DFT results

LiNbO2 (P63/mmc) by HSE06's gap, shifted by Allen-Heine-Cardona theory (r2SCAN) and a learned potential's expansion (of a structure that only it relaxed) -> band gap energy E$_{g}$ at T = 300 K (phonons calculated with r2SCAN) 2.08 eV